We ran HISS+SOC on the (010) Ga<sub>5</sub>PAs<sub>3</sub>Sb surface (space group #8) (4.0 Å film) and found that its ionization potential is 5.8 eV.
When In<sub>6</sub>Al<sub>2</sub>Sb<sub>3</sub>P<sub>3</sub>As<sub>2</sub> (space group #8) is calculated with PET-OMAD-S+D3(BJ) (machine-learned potential), the isotropic aggregate V<sub>P</sub> is 4.140 km/s, the polycrystalline shear wave velocity is 2.118 km/s and the Debye temperature Θ<sub>D</sub> from the average sound velocity is 235.4 K.
We ran PBEsol on the indium zinc gallium phosphide In<sub>3</sub>Zn<sub>2</sub>Ga<sub>10</sub>P<sub>15</sub> (space group #1) (far pair) (remark: doubtful) and found that its pair binding energy (negative = bound) is 0.037 eV.
We ran PBEsol on the point defect Ge<sub>O</sub> (3-fold site) in baddeleyite titanium(IV) oxide (6.25% Ge) (remark: doubtful: the moment doesn't fit the electron count, so bands are partly filled on this k-mesh) and found that its net spin magnetization integrated over the cell is 1.037 μB and its maximum site-projected spin moment is 0.131 μB.
When a neutral boron interstitial in Ca2AgN (space group Cmcm) (32-site supercell, all Δμ = 0 relative to the elemental phases) is calculated with mBEEF (remark: doubtful: it includes the strain energy of another functional's geometry), the E<sub>f</sub> is 0.6 eV.
When the (001) surface of LiCl (space group P42/mnm) (11.8 Å film) is calculated with LDA, the EA is 2.0 eV.
When the (100) SnSeTe surface (space group #12) (5.8 Å film) is calculated with optB86b-vdW, the WF is 5.5 eV.
When C3A (space group #139) is calculated with SevenNet-0+D3(BJ) (machine-learned potential), the stiffness matrix element C44 is 70.44 GPa and the Voigt-Reuss-Hill Poisson ratio ν<sub>VRH</sub> is 0.277.
When the point defect Sn<sub>Se</sub> in α-germanium(II) selenide (space group #62) (1 in 16) is calculated with HSE12s+SOC, the theoretical largest E<sub>g</sub> near the Fermi energy is 0.287 eV and the theoretical energy gap between occupied and unoccupied states is 0.287 eV. In the lab, undoped GeSe (Pnma) shows a band gap of 1.08 eV (indirect).
We ran PBEsol on a (11-20) slab of Ni<sub>3</sub>CuAl<sub>3</sub> intermetallic (space group #160) (5.3 Å film) and found that its magnetic moment per atom is 0.1 μB/atom.
We ran PBEsol on the point defect Fe<sub>Ir</sub> in LaIr<sub>2</sub>CoAl<sub>4</sub> intermetallic (space group #166) (1 in 8) and found that its substitution energy is 1.7 eV.
When Ge substituting for Si (site 4 of 4) in IrPt2PdSi4 (space group Pm) (6.25% Ge) is calculated with r2SCAN, the DOS within ~0.4 eV of E<sub>F</sub> is 0.223 states/eV per atom.
We ran PET-OMat-S (machine-learned potential) on the point defect Ga<sub>Al</sub> in InAlB<sub>4</sub>N<sub>6</sub> (space group #156) (1 in 4) and found that its substitution energy is 2.1 eV.
When the point defect V<sub>Cr</sub>[0] in rubidium chromium fluoride Rb<sub>2</sub>CrF<sub>5</sub> (space group #123) (32-atom cell) is calculated with HSE06, the theoretical energy gap between occupied and unoccupied states is 0.272 eV, the net spin magnetization integrated over the cell is 2 μB and the maximum site-projected spin moment is 1.765 μB.
We ran PBEsol on the (010) surface of GdF3 (space group Pnma) (10.4 Å film) and found that its maximum site-projected spin moment is 6.897 μB.
We ran r²SCAN+D3(BJ) on the (11-20) Ti<sub>2</sub>NAs surface (space group #160) (7.8 Å film) and found that its E<sub>surf</sub> is 2.3 J/m^2.
When the point defect O<sub>N</sub> (next to 1 Hf, 1 Ti and 4 Zr) in hafnium zirconium titanium nitride HfZr<sub>3</sub>TiN<sub>5</sub> (space group #107) (20% O) is calculated with HSE06, the DOS within ~0.4 eV of E<sub>F</sub> is 0.302 states/eV per atom.
When a sheet of ZrTeS4 (space group P2/m) (2 layers) is calculated with EV93, the EA is 4.3 eV.
When the (100) In<sub>4</sub>GaAs<sub>2</sub>Sb<sub>3</sub> surface (space group #44) (6.7 Å film) is calculated with PBEsol, the EA is 4.5 eV.
When the (11-20) surface of VMo2CrN4 (space group P-6m2) (5.5 Å film) is calculated with LDA (remark: doubtful: it includes the strain energy of another functional's geometry), the E<sub>surf</sub> is 3.1 J/m^2.
When a (110) slab of CaMgY<sub>2</sub> intermetallic (space group #123) (5.3 Å film) is calculated with PBEsol, the WF is 3.1 eV.
We ran PBEsol on the hafnium zirconium carbide Hf<sub>2</sub>ZrC<sub>3</sub> (space group #164) and found that its DOS within ~0.4 eV of E<sub>F</sub> is 0.151 states/eV per atom.
We ran PBEsol on a (11-20) film of scandium palladium silicide ScPdSi (about 11 Å thick (on the ordered crystal's own axes), with Ni for the outermost Pd) and found that its DOS within ~0.2 eV of E<sub>F</sub> is 0.556 states/eV per atom.
When TiMnIrZn intermetallic (space group #216) is calculated with MACE-MPA-0 (machine-learned potential), the isotropic aggregate V<sub>P</sub> is 4.882 km/s, the polycrystalline shear wave velocity is 2.374 km/s and the Debye temperature Θ<sub>D</sub> from the average sound velocity is 327.7 K.